{"compound": "Zn4InGaO7 (zinc indium gallium oxide)", "space_group": "P6_3/mmc, #194", "system": "+1.2% biaxial strain in the (0001) plane", "method": "MACE-MPA-0 (machine-learned potential)", "cell volume per atom [Å³ per atom]": 12.5}
{"compound": "Nb3W3Ge2Si", "space_group": "P-62m", "method": "DFT-r2SCAN", "cell volume per atom [Å³ per atom]": 15.8}